Relaxed structures from a DFT study of these cases:
- bulk wurtzite Al0.67Sc0.33N; ordered alloy with zigzag chains of the rarer cation, stress-free
- bulk bcc Mo; stress-free
- a shorted capacitor of wurtzite Al0.67Sc0.33N (0001) between Mo(110) electrodes; 8 cation planes thick, ordered alloy with zigzag chains of the rarer cation, bcc Mo strained to fit the film, abrupt single-domain model

They can include metastable forms, forms that only their symmetry keeps from distorting, and reference structures, such as a clean host or a free molecule. Many lattices were held, and may come from another functional. Learned potentials proposed many of the starting structures, and made any amorphous part.

A periodic stack of film and electrode (48 Al, 60 Mo, 72 N and 24 Sc atoms), relaxed in r2SCAN+rVV10 with its third lattice vector free:
204
Lattice="5.6364 0 0 -2.8182 14.7152 0 -3.0839 -0.3255 31.4076" pbc="T T T"
Al 2.603 8.009 0.021
Al -0.25 6.497 0.052
N 2.725 11.699 1.711
N -0.128 12.9 1.74
N 2.664 1.849 1.795
N -0.17 3.075 1.83
N -0.146 6.642 1.919
N 2.661 7.949 1.898
N 5.18 0.011 2.037
N 2.382 4.875 2.134
N -0.385 9.795 2.073
Sc 1.663 0.003 2.229
Sc 1.75 9.815 2.251
Sc -1.156 4.879 2.375
Al -1.172 11.499 2.422
Al 1.615 13.037 2.424
Al 4.405 1.677 2.472
Al 1.584 3.207 2.501
Al 1.607 6.556 2.538
Al -1.19 8.095 2.475
N 4.331 1.774 4.336
N -1.286 11.603 4.285
N 1.529 12.903 4.287
N 1.768 -0.016 4.434
N 1.506 3.082 4.357
N 1.543 6.668 4.399
N -1.265 8.017 4.35
N 1.803 9.804 4.447
N -1.054 4.886 4.542
Sc -0.313 -0.019 4.799
Sc -0.289 9.811 4.78
Al 2.555 1.641 4.937
Sc 2.49 4.873 4.861
Al 2.588 8.132 4.933
Al 2.582 11.475 4.911
Al -0.247 13.037 4.903
Al -0.264 3.203 4.964
Al -0.245 6.569 4.962
N 2.633 1.746 6.814
N -0.184 3.102 6.834
N -0.175 6.672 6.837
N 2.648 8.031 6.815
N 2.653 11.585 6.788
N -0.169 12.928 6.785
N -0.403 -0.017 6.965
N 2.41 4.882 7.023
N -0.392 9.807 6.96
Sc 1.671 -0.028 7.347
Sc -1.136 4.892 7.343
Sc 1.686 9.807 7.327
Al 4.416 1.648 7.414
Al 1.599 3.197 7.424
Al 1.611 6.579 7.416
Al -1.205 8.135 7.406
Al -1.203 11.477 7.396
Al 1.609 13.024 7.402
N 4.341 1.752 9.293
N 1.524 3.098 9.3
N 1.54 6.681 9.299
N -1.279 8.033 9.288
N -1.283 11.579 9.278
N 1.532 12.921 9.287
N 1.753 -0.024 9.499
N -1.056 4.893 9.504
N 1.768 9.804 9.475
Sc -0.334 -0.018 9.844
Sc 2.482 4.887 9.809
Sc -0.314 9.804 9.821
Al 2.565 1.659 9.905
Al -0.255 3.198 9.898
Al -0.243 6.587 9.892
Al 2.58 8.128 9.897
Al -3.057 11.478 9.898
Al -0.246 13.012 9.904
N 2.64 1.76 11.778
N -0.181 3.096 11.774
N -0.167 6.689 11.771
N 2.657 8.031 11.778
N -2.976 11.573 11.779
N -0.164 12.909 11.783
N -0.41 -0.014 12.004
N 2.405 4.883 11.975
N -0.385 9.802 11.97
Sc 1.692 -0.022 12.306
Sc -1.125 4.895 12.263
Sc 1.692 9.801 12.332
Al -1.229 1.674 12.403
Al 1.592 3.195 12.385
Al 1.612 6.583 12.369
Al -1.2 8.13 12.39
Al -1.201 11.468 12.401
Al 1.611 13.005 12.397
N 1.546 6.684 14.238
N -1.324 1.785 14.283
N 1.505 3.086 14.263
N -1.272 8.034 14.269
N -1.274 11.559 14.281
N 1.538 12.899 14.27
N -1.037 4.896 14.415
N 1.771 -0.028 14.461
N 1.771 9.803 14.515
Sc -0.337 -0.007 14.748
Sc 2.501 4.879 14.714
Al -0.228 6.571 14.84
Al 2.539 1.663 14.906
Al -0.264 3.216 14.875
Al 2.584 8.103 14.881
Sc -0.315 9.793 14.857
Al -3.045 11.487 14.908
Al -0.237 13.011 14.882
N -0.127 6.664 16.709
N 2.579 1.774 16.808
N -0.204 3.111 16.776
N 2.429 4.867 16.828
N -2.957 7.975 16.752
N -2.936 11.615 16.798
N -0.151 12.899 16.753
N -0.473 0.002 16.853
N -0.382 9.781 17.057
Sc 1.621 -0.049 17.33
Sc -1.139 4.918 17.281
Sc 1.752 9.782 17.324
Al -1.263 1.649 17.358
Al 1.576 3.275 17.389
Al 1.651 6.501 17.355
Al -1.173 8.072 17.385
Al -1.157 11.48 17.427
Al -4.016 13.054 17.379
Mo -0.503 9.738 19.638
Mo -1.289 -0.016 19.813
Mo 2.451 2.341 19.934
Mo -0.385 2.49 19.934
Mo -2.37 12.206 19.912
Mo 0.458 12.304 19.91
Mo -2.403 4.924 19.962
Mo 0.509 4.936 20.022
Mo -1.445 7.334 20.014
Mo 1.372 7.386 20.013
Mo 1.454 -0.055 20.103
Mo -3.307 9.761 20.08
Mo -2.29 1.216 22.119
Mo 0.491 1.219 22.121
Mo -1.384 3.653 22.12
Mo 1.451 3.656 22.146
Mo -2.32 8.564 22.142
Mo 0.441 8.556 22.147
Mo -4.271 11.001 22.073
Mo -1.387 11.018 22.077
Mo -3.289 13.464 22.11
Mo -0.419 13.467 22.096
Mo -3.263 6.1 22.173
Mo -0.464 6.081 22.159
Mo -1.367 -0.022 24.343
Mo -3.289 9.782 24.328
Mo -0.471 9.79 24.348
Mo -2.313 12.249 24.282
Mo 0.465 12.254 24.323
Mo 1.441 -0.019 24.369
Mo -0.438 2.428 24.378
Mo 2.392 2.419 24.376
Mo -2.327 4.868 24.396
Mo 0.503 4.875 24.373
Mo -1.405 7.324 24.394
Mo 1.392 7.326 24.363
Mo -4.137 11.111 26.405
Mo -0.491 13.465 26.533
Mo -2.296 1.193 26.645
Mo 0.489 1.195 26.595
Mo 1.461 3.614 26.633
Mo -1.359 3.651 26.63
Mo -3.268 6.098 26.621
Mo -0.419 6.08 26.589
Mo -2.434 8.511 26.553
Mo 0.409 8.572 26.613
Mo -1.438 10.988 26.597
Mo -3.279 13.463 26.584
N 0.144 10.304 27.784
Mo -3.537 9.971 28.62
Mo 1.311 0.047 28.725
Mo -1.36 7.167 28.749
Mo -3.143 2.322 28.806
Mo 0.719 4.812 28.799
Mo -2.318 4.857 28.802
Mo 0.334 12.219 28.811
Mo -1.484 -0.208 28.86
Mo -0.41 2.451 28.888
Mo -4.3 7.409 28.898
Mo -2.268 12.282 29.028
Mo -1.068 9.484 29.153
N 1.131 1.509 30.503
N -4.24 11.225 30.459
N -1.736 2.744 30.615
N -1.594 6.259 30.751
N -4.322 7.619 30.942
N 1.39 4.57 31.149
N -1.463 -0.263 31.224
N -1.214 9.425 31.247
Sc -3.361 9.413 31.305
Al -0.488 11.18 31.26
Al -3.418 12.797 31.293
Sc -0.671 14.354 31.262
Al -0.62 1.358 31.36
Al -3.455 2.907 31.398
Sc -0.664 4.501 31.371
